compound; space group; system; functional; electron affinity (EA) [eV]
Ba₇Sb₄O(001) slab; #12; t_film = 9.7 Å; DFT (r2SCAN); 1.42